First-principles data

The initial uptake of MoCl5 after the inhibitor (dimethylamino)trimethylsilane (100 Pa; a layer with a one-molecule gap in each cell wherever it stays) on clean molybdenum (110) versus OH-terminated amorphous TiO2 (4.1 OH/nm²) (precursor at 10 Pa) was studied in transition-state theory on r2SCAN+rVV10 (no better than guessing on published processes) (remark: this method missed its lab check on sticking probabilities; first steps on ideal surfaces, not a film's selectivity; one patch of a glass that a learned potential made; this approach missed its lab check on selectivity; uptake on Mo(110) may be too high; uptake on TiO2 is rough), where its lg of the substrate-to-substrate uptake rate ratio, Mo(110) divided by TiO2, T = 250 °C equals 0.0, its lg of the substrate-to-substrate uptake rate ratio, Mo(110) divided by TiO2, T = 400 °C equals 0.2 and its lg of the substrate-to-substrate uptake rate ratio, Mo(110) divided by TiO2, T = 550 °C equals 0.8.